## LaPd2GeSb [P4/nmm, No. 129]
GGA-PBEsol results
lowest Γ-point phonon frequency excluding acoustic modes (imaginary reported as negative): 40.48 cm⁻¹

## Sr2PAt [R-3m, No. 166]
DD-r2SCANH results
calculated largest gap near E_F: 2.778 eV
calculated energy gap between occupied and unoccupied states: 2.778 eV

## strontium magnesium sulfide (Sr2MgS3) [P-3m1, No. 164]
GGA-PBEsol results
calculated band gap: 2.30 eV

## V5Cr4Zn [P4/mmm], (110) surface, 4.1 Å film
MACE-MPA-0 (machine-learned potential) results
surface energy σ: 2.31 J/m^2

## InSbSe2 [R-3m], (10-10) surface, 12.0 Å film
HSE12s results
calculated band gap: 0.45 eV

## LaGa intermetallic [C2/c, No. 15], lead on the gallium site, 1 in 14
r2SCAN meta-GGA results
substitution energy E_sub: -0.12 eV

## TiCo4Cu intermetallic [F-43m, No. 216], neutral cobalt-on-titanium antisite defect, 24-atom cell
r2SCAN+rVV10 results
remark: doubtful
density of states N(E) averaged over approximately E_F ± 0.4 eV: 0.894 states/eV per atom
electron spin polarization in an energy window around E_F: -57.56 %
total spin magnetic moment of the cell: 26.06 μB
max. atomic spin moment m_s: 2.065 μB

## indium zirconium nitride (InZr5N4) [C2/m, No. 12]
PET-MAD-S 1.6 (machine-learned potential) results
bulk modulus B_0: 154 GPa

## zirconium vanadium carbide (Zr3VC2) [P63/mmc, No. 194], neutral carbon vacancy, 36-atom cell
r2SCAN meta-GGA results
remark: not the ground state; doubtful: the cells may differ in a second way, such as a distortion that only some of them made, so their differences needn't come from the stated change
density of states N(E) averaged over approximately E_F ± 0.4 eV: 0.604 states/eV per atom
electron spin polarization in an energy window around E_F: -10.38 %
total spin magnetic moment of the cell: 9.826 μB
max. atomic spin moment m_s: 1.916 μB

## W3CrCN3 [P3m1, No. 156]
r2SCAN+rVV10 results
density of states N(E) averaged over approximately E_F ± 0.4 eV: 0.506 states/eV per atom

## ZrTaSe2Te2 [C2/m]
BEEF-vdW results
calculated band gap: 0.00 eV

## Pt4Ni3Sn [I4/mmm], (100) surface, 9.7 Å film
r2SCAN meta-GGA results
calculated band gap: 0.00 eV